Simulation summary

ReW3S6Se2 (P3m1); revTPSS; calculated band gap 0.0 eV
K2CuAs (Cmcm), at 3 GPa; PBE; calculated band gap 1.2 eV
BaPI (Cc), ε_biax = -2.4% in the (100) plane; HSE06@PBE; calculated band gap 0.7 eV
Al2Ta (P6_222), pressurized to 16 GPa; r²SCAN; calculated band gap 0.0 eV